Simulation summary

| crystal | symmetry | system | functional | remark | minimum stable defect charge q [e] |
|---|---|---|---|---|---|
| HfZrO4 (hafnium zirconate) | Pc, No. 7 | Sc incorporated on the Hf sublattice, ordered arrangement of the alloy atoms | HSE06 | shallow levels aren't counted | -1 |
| alpha-quartz silicon(IV) oxide | P3221, No. 154 | C incorporated on the Si sublattice paired with Mg incorporated on the Si sublattice | HSE06 | C_Si–Mg_Si can rearrange into a lower defect; shallow levels aren't counted | -2 |
| o-hafnium(IV) oxide | Pca21, No. 29 | Y incorporated on the Hf sublattice paired with Y incorporated on the Hf sublattice | HSE06 | shallow levels aren't counted | -2 |
| InGaZnO4 (indium gallium zinc oxide) | P2/m, No. 10 | F interstitial paired with the H interstitial, ordered arrangement of the alloy atoms | HSE06 | shallow levels aren't counted | 0 |
| GaN (gallium mononitride) | - | As incorporated on the N sublattice paired with the F interstitial | HSE06 | As_N–F_i can rearrange into a lower defect; shallow levels aren't counted | -1 |
| alpha-Al2O3 | R-3c | La on Al's site next to Si on Al's site | HSE06 | some electrons of La_Al–Si_Al(-3) may be the host's own; shallow levels aren't counted | -3 |
| 2H-moly disulfide | - | Se incorporated on the S sublattice paired with a Mo monovacancy | HSE06 | Se_S–v_Mo(-3) may not be converged; shallow levels aren't counted | -3 |
| m-zirconium(IV) oxide | - | Al incorporated on the Zr sublattice paired with Ga incorporated on the Zr sublattice | HSE06 | shallow levels aren't counted | -2 |
| A-type lanthanum sesquioxide | - | Si incorporated on the La sublattice paired with Sr incorporated on the La sublattice | HSE06 | shallow levels aren't counted | -2 |
| AlN (aluminium nitride) | - | B incorporated on the Al sublattice paired with Be incorporated on the Al sublattice | HSE06 | shallow levels aren't counted | -1 |
| β-Si3N4 | P63/m | Hf on Si's site next to a vacancy of Si | HSE06 | Hf_Si–v_Si(-4) may not be converged; Hf_Si–v_Si can rearrange into a lower defect; shallow levels aren't counted | -4 |
| GaAs (gallium monoarsenide) | - | O incorporated on the As sublattice paired with Te incorporated on the As sublattice | HSE06 | the host may rearrange around O_As–Te_As(0); shallow levels aren't counted | 0 |